{"formula": "livingstonite HgSb4S8", "xc": "HSE06+D3", "formation energy per atom [eV atom⁻¹]": -0.28}
{"formula": "α-Sr3(PO4)2", "sg": "No. 166", "expt.": "formation enthalpy -4129 kJ/mol (298 K)", "xc": "BEEF-vdW", "formation energy per atom [eV atom⁻¹]": -2.94}
{"formula": "YNiGe3", "sg": "No. 65", "xc": "LAK", "formation energy per atom [eV atom⁻¹]": -0.47}
{"formula": "monoclinic TlGaSe2", "xc": "r²SCAN-L", "formation energy per atom [eV atom⁻¹]": -0.68}
{"formula": "LaCuOTe", "sg": "No. 129", "xc": "PBE", "formation energy per atom [eV atom⁻¹]": -1.89}
{"formula": "pyrope (Mg3Al2Si3O12)", "expt.": "formation enthalpy -6286.5 kJ/mol (pyrope, 298 K)", "xc": "BLYP", "formation energy per atom [eV atom⁻¹]": -2.95}
{"formula": "lead chlorapatite (Pb5(PO4)3Cl)", "xc": "PBE", "formation energy per atom [eV atom⁻¹]": -1.86}
{"formula": "magnetite (Fe3O4)", "sg": "Fd-3m", "expt.": "formation enthalpy -1117 kJ/mol (cubic, 293 K)", "xc": "HSE06", "formation energy per atom [eV atom⁻¹]": -1.73}